Computed values

| Formula | Symmetry | Case | Theory | Result |
|---|---|---|---|---|
| MnErSi | Pnma | - | DFT-r2SCAN | ⟨ε2^inter⟩ (λ = 800–2500 nm) 26.8; average 700–1350 nm optical absorption per particle volume for a small spherical nanoparticle in water 5.4 μm² per μm³; average 400–700 nm optical absorption per particle volume for a small spherical nanoparticle in water 16.6 μm² per μm³ |
| MoSeS | P-3m1 | - | r2SCAN+rVV10 | V/N 20 A^3/atom |
| Mg2SeS | P-4m2 | temperature: 300 | DFT-PBEsol | largest principal value of the PBEsol BTE lattice thermal conductivity tensor at 300 K 16.06 W m-1 K-1; directionally averaged isotopically pure lattice thermal conductivity κ_lat at 300 K from the Boltzmann transport equation with the PBEsol functional 15.81 W m-1 K-1; four-phonon scattering fraction for heat-carrying phonons at 300 K (BTE, PBEsol) 13.2 %; mean free path at which the normalised cumulative κph reaches 0.5 at 300 K in PBEsol BTE calculations 81.7 nm; phonon thermal conductivity in the a direction at 300 K from the BTE with PBEsol force constants 16.06 W m-1 K-1; b-axis lattice thermal conductivity κ_lat at 300 K (PBEsol, phonon BTE) 16.06 W m-1 K-1 |
| Ti3Pd4 | I4/mmm | - | Meep, on r2SCAN | extinction ratio of the wire grid at 365 nm 38.8 dB; wire-grid transmittance T at λ = 365 nm 65 % |